First-principles data

We ran r2SCAN on Br trapped at a vacancy of Si in TiSi2 [Cmcm] (the lowest of the inequivalent Si sites, Br next to 4 Ti and 8 Si) and found that its lowest of the three local vibrational mode energies of Br (host atoms fixed) is 18 meV, its Br LVM energy (middle of 3 modes, fixed host) is 21 meV and its highest Br vibrational frequency ħω in the rigid-lattice approximation is 21 meV.